DFT results

Br1 Te2 (#12) / r2SCAN+rVV10 / bulk modulus 20 GPa
Ac1 Mn1 N2 (#64) / r²SCAN / bulk modulus 123 GPa
B3 Co3 Fe1 Ni3 (#186) / r²SCAN / bulk modulus 237 GPa
C1 Mn1 Mo1 (#123) / r²SCAN / bulk modulus 213 GPa